Within r²SCAN, YScAs (001) (No. 129) (15.5 Å film) is found to have a work function of 2.5 eV.

Within r²SCAN, a (100)-oriented film of Ti$_{2}$ZnAl$_{3}$ (about 8 Å thick (on the ordered crystal's own axes), with In for the outermost Al) is found to have a work function of 4.4 eV.

Within r²SCAN, PtPd$_{2}$Ge$_{4}$ (11-20) (No. 166) (3.9 Å film) is found to have a work function of 4.9 eV.

Within HSE06, NiTi martensite (001) (18.6 Å film) is found to have a work function of 4.1 eV.

Zr$_{4}$AlC$_{2}$Sb (11-20) (No. 187) (6.7 Å film) was studied in HSE06, where its work function equals 3.3 eV.

LaZn$_{4}$ (110) (No. 63) (10.6 Å film) was studied in r²SCAN, where its work function equals 3.6 eV.

Within HSE06, a (100) film of SrMg2PtGa (about 9 Å thick) is found to have a work function of 3.4 eV.

Ta$_{5}$Ru (110) (No. 123) (9.1 Å film) was studied in rev-vdW-DF2, where its work function equals 4.9 eV.

Mg$_{3}$ZnAl$_{3}$Ge$_{2}$ (10-10) (No. 189) (11.7 Å film) was studied in vdW-DF-cx, where its work function equals 3.8 eV.

CaRhGa$_{3}$ (100) (No. 107) (10.5 Å film) was studied in PBEsol, where its work function equals 3.9 eV.

Within PBEsol, a (100)-oriented film of CaNiCN (about 9 Å thick (on the ordered crystal's own axes), with Sr for the outermost Ca) is found to have a work function of 2.6 eV.

A (110) film of Ru4RhAl5 (about 9 Å thick ({310} on the underlying cubic axes)) was studied in r²SCAN, where its work function equals 4.2 eV.

Within SOGGA, the (101) surface of Sr2BiF2 (I4/mmm) (11.6 Å film) (remark: doubtful) is found to have a work function of 1.9 eV.

Zr$_{3}$W$_{3}$N$_{4}$ (100) (No. 5) (15.7 Å film) was studied in HSE06, where its work function equals 3.2 eV.

Within PBEsol, a (001) film of SrIrIn2 (about 8 Å thick, with Ga for the outermost In) (remark: doubtful) is found to have a work function of 3.7 eV.

The (100) surface of SrZn2AlSi (I4mm) (10.6 Å film) was studied in LDA, where its work function equals 3.7 eV.